Computed values

rev-vdW-DF2 predicts that Hf2TeS3Cl4 (Cm) has an onset of strong absorption (10 per μm) of 2.931 eV, a reflectance at 589 nm of 21.44 %, a refractive index at 589 nm of 2.664, an extinction coefficient at 589 nm of 0.375, a refractive index at 193 nm of 2.133 and an extinction coefficient at 193 nm of 1.232.
Measurements on TiMgO3 (geikielite (hexagonal), R-3) find a refractive index of 2.19 (mean index). DFT (PBEsol) predicts that LiNbO3-type TiMgO3 has an onset of strong absorption (10 per μm) of 3.617 eV, a reflectance at 589 nm of 17.04 %, a refractive index at 589 nm of 2.406, an extinction coefficient at 589 nm of 0.000, a refractive index at 193 nm of 2.314 and an extinction coefficient at 193 nm of 0.962.
Experiment gives ZrTiO4 (Pbcn) a refractive index of 2.2 (film, at 500 nm). revPBE0 predicts that ZrTiO4 (Pmc21) has an onset of strong absorption (10 per μm) of 5.619 eV, a reflectance at 589 nm of 12.27 %, a refractive index at 589 nm of 2.078, an extinction coefficient at 589 nm of 0.000, a refractive index at 193 nm of 2.504 and an extinction coefficient at 193 nm of 1.144.
r2SCAN meta-GGA gives YBi5Sc2O12 (P1) an onset of strong absorption (10 per μm) of 3.462 eV, a reflectance at 589 nm of 18.12 %, a refractive index at 589 nm of 2.483, an extinction coefficient at 589 nm of 0.000, a refractive index at 193 nm of 2.275 and an extinction coefficient at 193 nm of 1.611.
HSE03 gives Mo3SiGe5 (C2) an onset of strong absorption (10 per μm) of 1.117 eV, a reflectance at 589 nm of 55.19 %, a refractive index at 589 nm of 5.222, an extinction coefficient at 589 nm of 2.810, a refractive index at 193 nm of 2.490 and an extinction coefficient at 193 nm of 3.669.
HSE06 hybrid DFT predicts that Cu2AgPS4 (Pmn21) has an onset of strong absorption (10 per μm) of 3.527 eV, a reflectance at 589 nm of 20.03 %, a refractive index at 589 nm of 2.620, an extinction coefficient at 589 nm of 0.000, a refractive index at 193 nm of 2.261 and an extinction coefficient at 193 nm of 1.128.
HSE12 predicts that Sr2CsSbO5 (Immm) has an onset of strong absorption (10 per μm) of 5.936 eV, a reflectance at 589 nm of 8.544 %, a refractive index at 589 nm of 1.826, an extinction coefficient at 589 nm of 0.000, a refractive index at 193 nm of 2.216 and an extinction coefficient at 193 nm of 0.425.
DFT (PBEsol) gives Ga2B3P5 (Cm) an onset of strong absorption (10 per μm) of 2.885 eV, a reflectance at 589 nm of 33.81 %, a refractive index at 589 nm of 3.777, an extinction coefficient at 589 nm of 0.081, a refractive index at 193 nm of 1.765 and an extinction coefficient at 193 nm of 3.350.
r2SCAN meta-GGA predicts that Bi2SrLi4 (C2/m) has an onset of strong absorption (10 per μm) of 2.120 eV, a reflectance at 589 nm of 38.09 %, a refractive index at 589 nm of 4.176, an extinction coefficient at 589 nm of 0.438, a refractive index at 193 nm of 0.881 and an extinction coefficient at 193 nm of 1.852.
When TiNa2F6 (hexagonal, P321) is measured, the refractive index is 1.419 (at 589 nm, in the basal plane). r2SCAN meta-GGA predicts that TiNa2F6 (P-31m) has an onset of strong absorption (10 per μm) of 5.469 eV, a reflectance at 589 nm of 4.673 %, a refractive index at 589 nm of 1.552, an extinction coefficient at 589 nm of 0.000, a refractive index at 193 nm of 1.239 and an extinction coefficient at 193 nm of 1.260.
r2SCAN meta-GGA predicts that SnSrH6 (R-3) has an onset of strong absorption (10 per μm) of 3.398 eV, a reflectance at 589 nm of 16.62 %, a refractive index at 589 nm of 2.377, an extinction coefficient at 589 nm of 0.000, a refractive index at 193 nm of 2.019 and an extinction coefficient at 193 nm of 1.899.
r2SCAN meta-GGA predicts that Sr4SnPbS6 (C2) has an onset of strong absorption (10 per μm) of 2.669 eV, a reflectance at 589 nm of 24.20 %, a refractive index at 589 nm of 2.936, an extinction coefficient at 589 nm of 0.000, a refractive index at 193 nm of 1.641 and an extinction coefficient at 193 nm of 1.388.
r²SCAN+D3(BJ) gives SnSbSe3 (R-3) an onset of strong absorption (10 per μm) of 1.368 eV, a reflectance at 589 nm of 39.71 %, a refractive index at 589 nm of 3.973, an extinction coefficient at 589 nm of 1.276, a refractive index at 193 nm of 1.509 and an extinction coefficient at 193 nm of 1.938.
In experiments on CdS (wurtzite, P63mc), the refractive index is 2.529. r²SCAN+rVV10 predicts that rock salt CdS has an onset of strong absorption (10 per μm) of 3.017 eV, a reflectance at 589 nm of 26.15 %, a refractive index at 589 nm of 3.093, an extinction coefficient at 589 nm of 0.000, a refractive index at 193 nm of 1.616 and an extinction coefficient at 193 nm of 1.927.
DFT (PBEsol) gives Zn4HgSSe4 (F222) an onset of strong absorption (10 per μm) of 1.975 eV, a reflectance at 589 nm of 28.21 %, a refractive index at 589 nm of 3.113, an extinction coefficient at 589 nm of 0.654, a refractive index at 193 nm of 2.076 and an extinction coefficient at 193 nm of 1.941.
r²SCAN+D3(BJ) predicts that Be2Si2NAs3 (C2) has an onset of strong absorption (10 per μm) of 2.544 eV, a reflectance at 589 nm of 32.38 %, a refractive index at 589 nm of 3.638, an extinction coefficient at 589 nm of 0.100, a refractive index at 193 nm of 1.938 and an extinction coefficient at 193 nm of 2.701.
DFT (PBEsol) predicts that BiCa4Te2Br (Cccm) has an onset of strong absorption (10 per μm) of 1.855 eV, a reflectance at 589 nm of 32.19 %, a refractive index at 589 nm of 3.408, an extinction coefficient at 589 nm of 0.821, a refractive index at 193 nm of 1.384 and an extinction coefficient at 193 nm of 1.804.
TASK gives TiZrHfS3Se3 (R3) an onset of strong absorption (10 per μm) of 1.591 eV, a reflectance at 589 nm of 37.11 %, a refractive index at 589 nm of 3.814, an extinction coefficient at 589 nm of 1.041, a refractive index at 193 nm of 1.980 and an extinction coefficient at 193 nm of 1.542.
DFT-LDA predicts that Ga2In2Te3S3 (Cm) has an onset of strong absorption (10 per μm) of 1.593 eV, a reflectance at 589 nm of 36.27 %, a refractive index at 589 nm of 3.772, an extinction coefficient at 589 nm of 0.951 and a refractive index at 193 nm of 1.478.
SCAN0 predicts that Sr2TeSeV4O16 (C2/m) has an onset of strong absorption (10 per μm) of 3.877 eV, a reflectance at 589 nm of 13.96 %, a refractive index at 589 nm of 2.193, an extinction coefficient at 589 nm of 0.000, a refractive index at 193 nm of 2.171 and an extinction coefficient at 193 nm of 1.017.
r2SCAN meta-GGA predicts that RhAsS (P213) has an onset of strong absorption (10 per μm) of 1.904 eV, a reflectance at 589 nm of 53.99 %, a refractive index at 589 nm of 6.064, an extinction coefficient at 589 nm of 1.681, a refractive index at 193 nm of 1.362 and an extinction coefficient at 193 nm of 2.292.
mTASK gives Sn2CdMgPb2Se6 (C2) an onset of strong absorption (10 per μm) of 1.967 eV, a reflectance at 589 nm of 39.70 %, a refractive index at 589 nm of 4.247, an extinction coefficient at 589 nm of 0.801, a refractive index at 193 nm of 1.159 and an extinction coefficient at 193 nm of 1.726.
LC-ωPBE gives HfZrS4 (C2/c) an onset of strong absorption (10 per μm) of 7.472 eV, a reflectance at 589 nm of 13.91 %, a refractive index at 589 nm of 2.190, an extinction coefficient at 589 nm of 0.000, a refractive index at 193 nm of 2.697 and an extinction coefficient at 193 nm of 0.000.
DFT (PBEsol) predicts that CdZnBa4As2Sb2 (Cm) has an onset of strong absorption (10 per μm) of 1.329 eV, a reflectance at 589 nm of 41.90 %, a refractive index at 589 nm of 4.014, an extinction coefficient at 589 nm of 1.579, a refractive index at 193 nm of 1.051 and an extinction coefficient at 193 nm of 1.809.